First-principles data

According to r²SCAN+D3(BJ), InPS in C2/m has a volume of 24.9 Å3/atom.

According to SevenNet-0+D3(BJ) (machine-learned potential), Sr2Ca2AsBiO in I4mm has a volume of 26.4 Å3/atom.

According to BEEF-vdW, V3Cr2 in R-3m has a density of states within about 0.2 eV of the Fermi energy of 1.015 states/eV per atom.

According to PBEsol, Tl2CoSnTe4 in I-42m has an E_form of -0.06 eV/atom.

According to MACE-MPA-0+D3(BJ) (machine-learned potential), La2CaO4 in Fd-3m has a volume of 18.5 Å3/atom.

At the EAM (force field) level, Pd2Ti5 in I4/mmm (remark: doubtful: it relaxed to a cell whose proportions differ from the given one's by over 8%) shows a Voigt–Reuss–Hill shear modulus of 29.72 GPa, a Young's modulus (Voigt–Reuss–Hill average) of 82.61 GPa, a C11 of 130.8 GPa, a C12 of 124.2 GPa, a C13 of 120.8 GPa and a C33 of 133.3 GPa.

According to PBEsol, AlZn2Cu5 in I4/mmm has an incompressibility of 144 GPa.

At the TASK level, BaLaO2Br in I4mm shows a hole conductivity effective mass (directional harmonic mean) of 3.320 m_0.

According to WC, Pd5CrAs in P4/mmm (remark: not the ground state) has a density of states within about 0.2 eV of the Fermi energy of 0.808 states/eV per atom, a spin polarization P close to the Fermi level of 82.12 % and a largest single-site spin moment (m_max) of 3.107 μB.

According to HLE17, Pt2Hf2S3Se5 in P3m1 has a CBM effective mass of 0.66 m_0.

At the r²SCAN+D3(BJ) level, In4Bi2Se9 in P-1 (remark: doubtful) shows a hole conductivity effective mass (directional harmonic mean) of 0.503 m_0.

According to r²SCAN+rVV10, NiSr2O3Cl in P4/nmm has an E_form of -2.42 eV/atom.